According to PBE0-D3(BJ) on r2SCAN+rVV10 geometries, the reaction Si-C + HBr → Si-Br + H-C of one molecule with one Si-C bond in a-SiC:H (42 at.% H, Si40C44H60) (1.89 Å bond (low-product choice), Si attacked with 4 C neighbours, leaving C with 1 H and 3 Si neighbours at 84°, 113° and 116° to the bond) (remark: barely checked against measurements; the glass is a bond-switching model; probably about 0.2 eV too low, to judge by coupled cluster on molecules) has a transition-state energy relative to the gas-phase molecule and pristine glass of 1.50 eV and an activation energy relative to the molecule's lowest-energy state next to the bond of 1.37 eV. According to r2SCAN on r2SCAN+rVV10 geometries, the reaction Ta-N + NH3 → Ta-NH2 + H-N of one molecule with one Ta-N bond in a-Ta3N5 (single reaction site chosen for low E_TS and low E_product, 2.2 Å bond, first shell of attacked Ta: 6 N, of leaving N: 3 Ta, θ at N = 94° and 172° relative to the bond) (remark: barely checked against measurements; a learned potential made the glass; other bonds change too; probably about 0.2 eV too low, to judge by coupled cluster on molecules; the search is unsure in glasses with a metal; the attacked bond doesn't fully break) has a transition-state energy relative to the gas-phase molecule and pristine glass of 0.93 eV. At the PBE0-D3(BJ) on r2SCAN+rVV10 geometries level, the reaction Ge-Se + H2 → Ge-H + H-Se of one molecule with one Ge-Se bond in a-GeSe (for cleavage of one representative 2.38 Å bond between the attacked Ge, bound to 2 Se and 2 Ge, and the leaving Se, bridging 2 Ge at 105°) (remark: barely checked against measurements; a learned potential made the glass; other bonds change too; probably about 0.2 eV too low, to judge by coupled cluster on molecules) shows a transition-state energy relative to the gas-phase molecule and pristine glass of 1.85 eV and an activation energy relative to the molecule's lowest-energy state next to the bond of 1.33 eV. At the r2SCAN on r2SCAN+rVV10 geometries level, the reaction Mg-O + NH3 → Mg-NH2 + H-O of one molecule with one Mg-O bond in a-CaMgSi2O6 (at one 2.01 Å bond picked for a low transition state, with the attacked Mg bonded to 4 O, and the leaving O to 1 Si, 2 Mg and 1 Ca at angles of 87°, 113° and 126° to the bond) (remark: barely checked against measurements; a learned potential made the glass; other bonds change too; probably about 0.2 eV too low, to judge by coupled cluster on molecules; the search is unsure in glasses with a metal) shows a transition-state energy relative to the gas-phase molecule and pristine glass of 1.15 eV and an activation energy relative to the molecule's lowest-energy state next to the bond of 1.39 eV. According to HSE06-D3(BJ)//r2SCAN+rVV10 with a ωB97M-V cluster correction, the etch step (*N)2(*NH)Si(OH) + HF(g) + NH3(g) → (*N)2(*NH)SiF + H2O(g) + NH3(g) (HF replacing OH, with NH3 as the proton's relay) on (0001) surface of β-Si3N4 terminated by OH (6.0 nm⁻²) and NH (6.0 nm⁻²) (periodic slab with a lateral area of 1.50 nm²) (remark: r2SCAN+rVV10 missed its lab check on barriers; a higher saddle may lie on the way; a lower path may exist; the saddle covers only a later part of the step; the surface is metastable, as it has a lower form) has a ΔE‡ measured from the separated reactants of 0.11 eV. At the rev-vdW-DF2 on r2SCAN+rVV10 geometries level, the reaction In-O + NH3 → In-NH2 + H-O of one molecule with one In-O bond in a-InGaZnO4 (minimum from a search over such bonds) (remark: barely checked against measurements; a learned potential made the glass; probably about 0.2 eV too low, to judge by coupled cluster on molecules; the search is unsure in glasses with a metal) shows a transition-state energy relative to the gas-phase molecule and pristine glass of 1.10 eV. According to rev-vdW-DF2 on r2SCAN+rVV10 geometries, the reaction B-N + HBr → B-Br + H-N of one molecule with one B-N bond in sp²-bonded amorphous BN (single typical site: bond length 1.48 Å, B under attack with 3 N neighbors, departing N with 3 B neighbors and angles to the bond of 105° and 108°) (remark: barely checked against measurements; the glass is a bond-switching model; probably about 0.2 eV too low, to judge by coupled cluster on molecules; the highest of 3 saddles) has a transition-state energy relative to the gas-phase molecule and pristine glass of 2.07 eV and an activation energy relative to the molecule's lowest-energy state next to the bond of 2.06 eV. According to r2SCAN+rVV10, the reaction Si-H + HCl → Si-Cl + H2 of one molecule with one Si-H bond in hydrogenated amorphous silicon, with 10% H (modelled as H12Si108) (at one 1.5 Å bond picked as typical, with the attacked Si bonded to H at 1.50, Si at 2.38, Si at 2.39 and Si at 2.41 Å, and the leaving H to 1 Si) (remark: barely checked against measurements; a learned potential made the glass; some cells of the glass have a lower form; probably about 0.2 eV too low, to judge by coupled cluster on molecules) has a transition-state energy relative to the gas-phase molecule and pristine glass of 1.23 eV. According to r2SCAN+rVV10, the reaction Si-O + HCl → Si-Cl + H-O of one molecule with one Si-O bond in a-HfSiO4 (local environment of one typical 1.65 Å bond: 4 O around the attacked Si, 1 Si and 2 Hf around the leaving O, whose remaining bonds make 125° and 137° with that bond) (remark: barely checked against measurements; a learned potential made the glass; probably about 0.2 eV too low, to judge by coupled cluster on molecules; the search is unsure in glasses with a metal; the highest of 2 saddles; leaves out any barrier to the bond's final parting) has a transition-state energy relative to the gas-phase molecule and pristine glass of 2.68 eV and an activation energy relative to the molecule's lowest-energy state next to the bond of 1.70 eV. At the r2SCAN on r2SCAN+rVV10 geometries level, the reaction Zr-O + NH3 → Zr-NH2 + H-O of one molecule with one Zr-O bond in amorphous Zr2Al2O7 (lowest found in a search over such bonds) (remark: barely checked against measurements; a learned potential made the glass; probably about 0.2 eV too low, to judge by coupled cluster on molecules; the search is unsure in glasses with a metal; the attacked bond doesn't fully break) shows a transition-state energy relative to the gas-phase molecule and pristine glass of 1.37 eV. According to r2SCAN on r2SCAN+rVV10 geometries, the reaction Si-CH3 + HBr → Si-Br + CH4 of one molecule with one Si-CH3 bond in porous organosilicate glass (SiCOH) with two methyl groups to three Si (modelled as Si27C18O45H54) (at one 1.84 Å bond picked as typical, with the attacked Si bonded to 3 O and 1 C, and the leaving C to 3 H and 1 Si at angles of 110°, 110° and 112° to the bond) (remark: barely checked against measurements; the glass is a bond-switching model; probably about 0.2 eV too low, to judge by coupled cluster on molecules) has a transition-state energy relative to the gas-phase molecule and pristine glass of 1.83 eV and an activation energy relative to the molecule's lowest-energy state next to the bond of 1.99 eV. According to HSE06-D3(BJ)//r2SCAN+rVV10, the etch step (*Ge)2(*GeI)GeI + Br(g) → (*Ge)2GeIBr + *GeI• (Br• breaking the Ge-Ge dimer bond) on Ge(100) 2×1 with both atoms of every dimer bearing one I (lateral cell area of 1.28 nm²) (remark: this method missed its lab check on barriers; its electronic state is in doubt; semilocal DFT tends to lower or remove radicals' barriers; the etchant has already bound at the start; the saddle may be that of another motion; without the halogen atom's spin-orbit coupling) has an energy of the TS referenced to the separated reactants of -0.59 eV. At the r2SCAN+rVV10 level, the reaction O-H* + MoCl5 → O-MoCl4* + HCl (first ligand exchange) on monoclinic HfO2(-111) ALD starting surface with 2.3 terminal hydroxyls and 2.3 bridging hydroxyls (OH) per nm² (1.31 nm² slab cell) (remark: this method missed its lab check on barriers; a higher saddle may lie on the way; a lower path may exist) shows an apparent barrier referenced to separated reactants of -1.73 eV and an E_a,rev (from adsorbed products) of 1.19 eV. At the r2SCAN on r2SCAN+rVV10 geometries level, the reaction Si-O + H2 → Si-H + H-O of one molecule with one Si-O bond in SiO2 (amorphous, low density) (one site picked for a low-lying product, d(Si–O) = 1.64 Å, ∠Si–O–Si = 134°, attacked Si bound to 4 O, leaving O to 2 Si) (remark: barely checked against measurements; the glass is a bond-switching model; probably about 0.2 eV too low, to judge by coupled cluster on molecules) shows a transition-state energy relative to the gas-phase molecule and pristine glass of 2.38 eV and an activation energy relative to the molecule's lowest-energy state next to the bond of 2.42 eV. According to r2SCAN on r2SCAN+rVV10 geometries, the reaction Na-O + H2 → Na-H + H-O of one molecule with one Na-O bond in amorphous Na2Si2O5 (mean over 2 typical bonds) (remark: barely checked against measurements; a learned potential made the glass; probably about 0.2 eV too low, to judge by coupled cluster on molecules; the search is unsure in glasses with a metal; many such bonds gave no path; at some sites the attacked bond doesn't fully break; at some sites it includes a lasting rearrangement of the glass) has a transition-state energy relative to the gas-phase molecule and pristine glass of 1.80 eV. According to r2SCAN+rVV10, the reaction Hf-O + NH3 → Hf-NH2 + H-O of one molecule with one Hf-O bond in a-Hf2Si2O5N2 (minimum from a search over such bonds) (remark: barely checked against measurements; a learned potential made the glass; probably about 0.2 eV too low, to judge by coupled cluster on molecules; the search is unsure in glasses with a metal; includes a lasting rearrangement of the glass) has a transition-state energy relative to the gas-phase molecule and pristine glass of -0.35 eV.